Computed values

tetragonal IrB2 (I4/mmm)
functional: r2SCAN+rVV10
total magnetic moment per atom: 0.00 μB/atom

cubic Ni6InSb (Fm-3m), interstitial H atom
functional: r²SCAN
single-atom hydrogen binding energy in the host: 0.40 eV
excess volume of the cell with one added H atom over the pristine cell: 1.7 Å^3

orthorhombic MgNiP (Pnma)
functional: r²SCAN
E_f: -0.65 eV atom⁻¹

Heusler YbPd2Pb
functional: r2SCAN+rVV10
average volume per atom: 19.4 Å³ per atom

cubic Cu2Te
functional: HSE06+D3
computed min. direct gap: 0.99 eV
ρ: 7.69 g cm⁻³
lab value: Cu2Te (phase not stated): density = 7.27 g/cm³

MgAu9 (P-3m1), (10-11) surface
functional: r²SCAN
surface energy γ: 0.93 J/m²

monoclinic Ca2TiO4 (P2_1/c)
functional: HSE06
computed min. direct gap: 3.99 eV

monoclinic Th(NH2)N (P2_1)
functional: r2SCAN+rVV10
total magnetic moment per atom: 0.00 μB/atom

hexagonal Ir5Ga(0001) slab (P6_3/mcm)
functional: r²SCAN
surface energy γ: 2.10 J/m²

BaBe2O3 (R-3m)
functional: r2SCAN+rVV10
total magnetic moment per atom: 0.00 μB/atom

tetragonal Sr2TeF2 (I4/mmm), missing F atom
functional: the study of a defect in HSE06 (on r2SCAN+rVV10's structures)
HSE06 donor ionization energy: 1.59 eV
HSE06 defect acceptor level above the VBM: 2.93 eV
HSE06 ionization energy of the deepest defect level, measured from the nearer band edge: 1.58 eV

(111) carbon face of cubic (3C) SiC with a mixed 2:1 CN/SiH3 termination
functional: GGA-PBEsol
remark: counted from the hydrogen-terminated face
surface stress change Δτ: -5.10 N/m

hexagonal SrIn2Bi2 (P6_3/mmc)
functional: r2SCAN+rVV10
total magnetic moment per atom: 0.00 μB/atom

orthorhombic BaZnF4 (Cmc2_1)
functional: r²SCAN
total magnetic moment per atom: 0.00 μB/atom

Ru: the Ru(0001) surface with 2 Cl and 1 Cu added, and 1 Ru removed, structure 14f421
functional: PBEsol
E − E_initial: -0.33 eV

rhombohedral Ac2SnTe (R-3m)
functional: r²SCAN
average volume per atom: 39.9 Å³ per atom

Pb6O(BO3)3Br (Pbcm)
functional: r²SCAN
ρ: 7.28 g cm⁻³
formation energy ΔEcp relative to the most competing phases: 0 meV/atom
cohesion energy: 5.06 eV atom⁻¹

trigonal PbCdTeO6 (P312)
functional: r2SCAN+rVV10
ρ: 7.55 g cm⁻³
formation energy ΔEcp relative to the most competing phases: 27 meV/atom
cohesion energy: 3.83 eV atom⁻¹

Li2NiF4 (Cmmm)
functional: r²SCAN
computed min. direct gap: 3.52 eV

Pt3Sn on Re-covered Pt(111) with an applied strain of −2% at 150 °C
functional: RPBE
εd − EF: -2.91 eV
minimum exchange energy with the second layer: 1.25 eV
adsorption energy of CO: -0.532 eV

hexagonal YPt2Sn (P6_3/mmc)
functional: GGA-PBEsol
average volume per atom: 19.7 Å³ per atom

monoclinic Rb3GaO3 (C2/m)
functional: r²SCAN
ρ: 4.44 g cm⁻³
formation energy ΔEcp relative to the most competing phases: -30 meV/atom
cohesion energy: 3.66 eV atom⁻¹

hexagonal SrZnOSe (P6_3mc)
functional: r²SCAN
E_f: -2.01 eV atom⁻¹

diamond NV⁻ (back-site Si, ¹³C abundance 0.52%, ²⁹Si abundance 6%) at strain ε = (+0.1, +0.1, 0)%
functional: PBE (216 sites) and PyCCE
a_iso(¹³C) at C1: 129 MHz
nuclear memories per centre: 0.234
effective transverse relaxation time T2*: 3.65 µs
Hahn-echo coherence time T2: 1.86 ms